formula & symmetry & system & method & remark & work function [eV] \\
\hline
RuPdZnGa(110) surface & No. 216 & thickness t = 4.2 Å & DFT-r2SCAN & - & 4.67 \\
BaY$_{2}$Ag$_{3}$ & - & (110)-oriented film, ~8 Å thick, indexed on the ordered crystal's axes, outermost Ba replaced by Eu & DFT-HSE06 & - & 3.02 \\
ZrVAg(100) surface & No. 129 & thickness t = 10.7 Å & DFT-HSE06 & - & 3.51 \\
Ti6Ir5 & Cmmm & (010) surface, 19.0 Å film & vdW-DF3-opt1 & - & 4.52 \\
Pd8SbTe2 & C2/m & (100) surface, 14.2 Å film & DFT-r2SCAN & - & 4.56 \\
Ca3Mg4Sc & P4/mmm & (110) surface, 8.0 Å film & MS-B86bl & - & 3.11 \\
MoCr(311) surface & No. 227 & thickness t = 7.2 Å & DFT-PBEsol & - & 4.09 \\
Mg$_{8}$Bi(100) surface & No. 139 & thickness t = 14.6 Å & DFT-HSE06 & - & 3.43 \\
LaRuNiGa$_{2}$(100) surface & No. 129 & thickness t = 6.5 Å & DFT-PBEsol & - & 3.96 \\
NbMo$_{2}$Se$_{4}$Te$_{2}$ & - & Cr dopant on a Mo site (Cr$_\text{Mo}$) (next to 6 Se) in a sheet, 1 out of 6 & DFT (LDA) & doubtful: the cells may differ in a second way, such as a distortion that only some of them made, so their differences needn't come from the stated change & 5.45 \\
Sc$_{2}$SbS(001) surface & No. 62 & thickness t = 6.5 Å & DFT-r2SCAN & - & 2.21 \\
Ti$_{6}$CuTe$_{2}$(10$\bar{1}$0) surface & No. 189 & thickness t = 18.3 Å & DFT-r2SCAN & - & 3.72 \\